DFT results

(211) YPd₃S₄ surface [No. 223]
functional: r2SCAN+rVV10
work function φ: 5.04 eV

(331) fluorite-type CuAl₂ surface [No. 225]
functional: r²SCAN
work function φ: 4.42 eV